{"formula": "Gd2Zr2O7", "sg": "Fd-3m", "xc": "DFT (r2SCAN)", "atomic volume [A^3/atom]": 13}